Calculated properties

N occupying the oxygen site in a-InGaZnO4, mean of the values at the individual sites | r2SCAN meta-GGA (remark: a learned potential made the glass; not checked against measurements, and a related check on crystals missed) | energy of reaction of ½N2 with the oxygen vacancy of charge 0 to give a filled site of charge -1 (Fermi level at the bottom of the conduction band, negative if energetically favourable): 0.33 eV | energy of reaction of ½N2 with the oxygen vacancy of charge +2 to give a filled site of charge -1 (Fermi level at the bottom of the conduction band, negative if energetically favourable): 0.64 eV
dimerized Si(100)-(2×1) surface saturated with one H atom per dimer atom, simulation cell cross-section 1.18 nm² | HSE06-D3(BJ)//r²SCAN+rVV10 | highest occupied level of the slab relative to vacuum: -5.49 eV | slab CBM vs. vacuum: -3.37 eV
B31 rhodium germanide, crystal structure from r2SCAN, cell edges b, a, c in order of increasing length | r²SCAN + Boltzmann transport with a constant mean free path (remark: not checked against measurements) | transverse orbital magnetoresistance ratio averaged over three axes for field times mean free path of 100 T nm: 1.2 % | transverse orbital magnetoresistance ratio averaged over three axes for field times mean free path of 1000 T nm: 37 % | orbital Δρ/ρ (B ∥ I, three-axis average, Bℓ = 100 T nm): 0.83 % | orbital Δρ/ρ (B ∥ I, three-axis average, Bℓ = 1000 T nm): 29 %
BH2OC(CH3)(CHC(CH3)(O)) adsorbed on the Mo (321) facet | detailed balance with unit sticking on RPBE//rev-vdW-DF2 (remark: the same calculation in rev-vdW-DF2 missed its lab check on binding energies) | log10 of the thermal desorption rate constant k_des in s⁻¹ at 200 °C: -1.3 | log10 of the thermal desorption rate constant k_des in s⁻¹ at 300 °C: 2.2 | log10 of the thermal desorption rate constant k_des in s⁻¹ at 400 °C: 4.7
the reaction CCCHCHCHO* → CHCHCHCC* + O* on Cu(111) | harmonic transition-state theory on rev-vdW-DF2 (remark: this method missed its lab check on barriers) | log10 of the forward rate coefficient in s⁻¹ at 200 °C: -3.9 | log10 of the forward rate coefficient in s⁻¹ at 300 °C: -1.1 | log10 of the forward rate coefficient in s⁻¹ at 400 °C: 0.9 | log10 of the site-normalized backward rate constant in s⁻¹ at unit coverages, 300 °C: 4.6
e + BH2(AsH3) → AsH3 + BH2+ + 2e (dissociative ionization, gas phase) | B2GP-PLYP-D3(BJ)//ωB97X-D3(BJ) (remark: not checked against measurements; the neutral has a lower form) | thermodynamic threshold energy at 0 K: 9.23 eV
gaseous GeCl4(NHMe2)⁻, doublet, anion of: tetrachloro(dimethylamine)germanium | ωB97X-D3(BJ) | net atomic charge of germanium in the Hirshfeld scheme: 0.25 e | minimum Hirshfeld charge on a single Cl atom: -0.37 e | Hirshfeld charge of the most positive chlorine atom: -0.25 e | Hirshfeld charge on the dimethylamine ligand: 0.03 e | unpaired spin population on germanium from Hirshfeld analysis: 0.38 | lowest Hirshfeld spin population on a single Cl atom: 0.04
O2(ads) on Mo3Si(110) with Si termination | detailed balance with unit sticking on rev-vdW-DF2 (remark: this method missed its lab check on binding energies) | log10 of the thermal desorption rate constant k_des in s⁻¹ at 200 °C: -9.7 | log10 of the thermal desorption rate constant k_des in s⁻¹ at 300 °C: -5.2 | log10 of the thermal desorption rate constant k_des in s⁻¹ at 400 °C: -2.0